DFT results

| Crystal | Space group | Case | Method | Remark | Result |
|---|---|---|---|---|---|
| Ru2WSi | P4/mmm | (110) surface, thickness t = 4.0 Å | HSE06 | - | WF 4.75 eV |
| Sc3SiSe | - | (100) film, about 15 Å thick (on the ordered crystal's own axes), with Y for the outermost Sc | HSE06 | - | WF 2.77 eV |
| GaTi6Si | P-6m2 | - | LAK | - | mean density of states in a window of roughly ±0.4 eV centred on EF 0.788 states/eV per atom |
| Sr3BaSi8 | P-3m1 | - | PBEsol | - | enthalpy of formation -0.42 eV atom⁻¹ |
| Hg4SSe3 | Pmm2 | neutral antisite selenium on the sulfur sublattice, 32-atom host supercell | r2SCAN0 | - | calculated maximum bandgap in the neighbourhood of the Fermi energy 0.846 eV; calculated energy gap between occupied and unoccupied states 0.846 eV |
| ScIn2N3 | Immm | (010) surface, 9.3 Å film | LDA | - | valence band maximum below the vacuum level 4.51 eV |
| Mo3TaTi2 | P3m1 | - | PBEsol | - | calculated energy band gap 0.00 eV |
| Ni2PtCo | P4/mmm | neutral antisite nickel on the platinum sublattice, 32-atom host supercell, chemical potentials taken from the elemental phases | PBEsol | - | formation energy E_f 0.42 eV |
| BiPdCa | - | thin film exposing the (110) face, thickness ~7 Å, Sr replacing the outermost Ca atoms | LDA | doubtful | mean density of states in a window of roughly ±0.2 eV centred on EF 0.705 states/eV per atom |
| HfV2O7 | Pa-3 | C substituting for O (next to 2 V), 1 in 28 | HSE06 | - | calculated maximum bandgap in the neighbourhood of the Fermi energy 2.660 eV; calculated energy gap between occupied and unoccupied states 2.660 eV; total spin moment per cell 2 μB |
| AgAuTa | P4/nmm | (110) surface, thickness t = 6.0 Å | HSE06 | - | mean density of states in a window of roughly ±0.2 eV centred on EF 0.348 states/eV per atom |
| BiSnSbTe4 | P2/m | - | LDA | - | calculated direct gap Eg,dir 0.349 eV |